a-In-Zn-O (cation ratio In:Zn = 1:2), Zn atom (bonded to 4 O at 1.90 to 2.02 Å), quenched, defect-free, sample ID 6 by HSE06 on r2SCAN geometries (remark: such values missed their lab check; a learned potential made the glass) → ⁶⁷Zn quadrupole coupling constant (C_Q) 21.9 MHz
a-Ga-Zn-O (cation ratio Ga:Zn = 1:5), Zn atom (bonded to 4 O; 3.41 Å from the defect) at an O vacancy (charge +2; the missing O was bonded to 1 Ga and 3 Zn; nearest metals Zn at 2.3 Å, Zn at 2.4 Å, Zn at 2.5 Å, Ga at 3.1 Å and Zn at 3.4 Å) by HSE06 on r2SCAN geometries (remark: such values missed their lab check; a learned potential made the glass; includes a lasting rearrangement of the glass) → ⁶⁷Zn quadrupole coupling constant (C_Q) 19.0 MHz